## W at the [1-210](10-13) STGB in hcp Ru (tilt axis [1-210], boundary plane (10-13)), one impurity atom per 0.67 nm²
RPBE results
remark: only its sign in r2SCAN was checked against measurements
effect of solute on work of separation, per solute atom, Rice-Wang (positive = cohesion-enhancing, negative = embrittling), without solute rearrangement to other surface sites: 0.59 eV

## Ru-site Cu at the commensurate RuAl(110)/3C-SiC(111) heterointerface, Si-terminated on the SiC side, solute coverage 1 atom per 1.64 nm², 13:20 coincidence cell, 16.1° rotation, SiC strained 0.8% and -1.3%
DFT (r2SCAN) results
remark: this method missed its lab check; an idealized interface, with no sites tried inside the SiC; the host has moments that may be an artifact; includes a transfer of charge that parted faces wouldn't have
Rice-Wang strengthening energy per solute atom (positive = strengthening, negative = embrittling), solute remaining on the SiC surface: 1.36 eV
solute-induced change in the work of separation per unit area, with the solute left on the SiC fracture surface: 0.13 J m⁻²

## O at the fcc Rh Σ5 (310)[001] symmetric tilt GB, one impurity atom per 0.91 nm²
DFT (PBEsol) results
remark: only its sign in r2SCAN was checked against measurements
effect of solute on work of separation, per solute atom, Rice-Wang (positive = cohesion-enhancing, negative = embrittling), ground-state solute site on either fracture surface: -2.26 eV

## Al at the fcc Ir Σ5 (210)[001] symmetric tilt GB, one impurity atom per 0.83 nm²
DFT (r2SCAN) results
remark: only its sign was checked against measurements; the fracture surfaces are metastable
effect of solute on work of separation, per solute atom, Rice-Wang (positive = cohesion-enhancing, negative = embrittling), ground-state solute site on either fracture surface: -0.57 eV
change in work of separation per area, solute in the most favourable surface site on either side of the fracture: -0.11 J m⁻²

## Cl substituting for Si at the coincidence interface of tetragonal WSi2(110) with Si-terminated 3C-SiC(111), solute coverage 1 atom per 0.71 nm², 4:9 coincidence cell, 0.2° rotation, SiC strained -1.7% and -2.5%
DFT (r2SCAN) results
remark: this method missed its lab check; an idealized interface, with no sites tried inside the SiC; includes a transfer of charge that parted faces wouldn't have
Rice-Wang strengthening energy per solute atom (positive = strengthening, negative = embrittling), solute remaining on the SiC surface: -2.62 eV
solute-induced change in the work of separation per unit area, with the solute left on the SiC fracture surface: -0.59 J m⁻²

## Mn segregant at the O-terminated Mo(110)/SiO2(0001) coincidence interface (SiO2 as α-quartz), solute coverage 1 atom per 1.19 nm², 17:6 coincidence cell, 4.7° rotation, SiO2 strained -0.9% and -4.3%
DFT (PBEsol) results
remark: the same calculation in r2SCAN missed its lab check; an idealized interface, with no sites tried inside the SiO2; the partner has distorted; the conductor would break within itself first; the fracture surfaces are metastable; the bare oxygen-rich face may have a lower form
Rice-Wang change in cleavage work per impurity atom (negative when embrittling), impurity left on the Mo side of the cleaved interface: 0.15 eV

## Re at the Σ9 (221)[1-10] symmetric tilt grain boundary in bcc Mo, one solute atom per 0.89 nm²
RPBE results
remark: only its sign in r2SCAN was checked against measurements
effect of solute on work of separation, per solute atom, Rice-Wang (positive = cohesion-enhancing, negative = embrittling), ground-state solute site on either fracture surface: 0.30 eV

## Co at the coincidence-lattice interface between Rh(111) and Si-terminated 3C-SiC(111), solute coverage 1 atom per 0.75 nm², 4:3 coincidence cell, 30° rotation, SiC strained 0.7% and 0.7%
DFT (r2SCAN) results
remark: this method missed its lab check; an idealized interface, with no sites tried inside the SiC; may not be fully relaxed; the conductor would break within itself first
Rice-Wang change in cleavage work per impurity atom (negative when embrittling), impurity left on the Rh side of the cleaved interface: -0.19 eV
change in ideal work of separation per area, solute remaining on the Rh surface: -0.04 J m⁻²

## S at the [001] Σ13 (320) symmetric tilt grain boundary in fcc Cu, one impurity atom per 0.69 nm²
DFT (r2SCAN) results
remark: only its sign was checked against measurements
effect of solute on work of separation, per solute atom, Rice-Wang (positive = cohesion-enhancing, negative = embrittling), ground-state solute site on either fracture surface: -1.81 eV
change in work of separation per area, solute in the most favourable surface site on either side of the fracture: -0.42 J m⁻²

## interfacial N at coincident Mo(001)/TiN(001), solute coverage 1 atom per 0.79 nm², 8:9 coincidence cell, 45° rotation, TiN strained -0.7% and -0.7%
DFT (PBEsol) results
remark: the same calculation in r2SCAN missed its lab check; an idealized interface, with no sites tried inside the TiN
Rice-Wang change in cleavage work per impurity atom (negative when embrittling), impurity left on the Mo side of the cleaved interface: -1.01 eV

## interstitial C at the Σ11 (113)[1-10] symmetric tilt grain boundary in fluorite CoSi2, one impurity atom per 0.94 nm²
RPBE results
remark: not checked against measurements; the fracture surfaces are metastable
effect of solute on work of separation, per solute atom, Rice-Wang (positive = cohesion-enhancing, negative = embrittling), ground-state solute site on either fracture surface: -0.53 eV

## S at the coincidence interface of Cu(111) with O-terminated α-quartz SiO2(0001), one solute atom per 0.66 nm², matched at 4:1 surface cells, rotated by 0°, SiO2 strained by 2.8% and 2.8%
DFT (r2SCAN) results
remark: this method missed its lab check; an idealized interface, with no sites tried inside the SiO2; the conductor would break within itself first; the bare oxygen-rich face may have a lower form
Rice-Wang change in cleavage work per impurity atom (negative when embrittling), impurity left on the Cu side of the cleaved interface: -1.59 eV
change in ideal work of separation per area, solute remaining on the Cu surface: -0.38 J m⁻²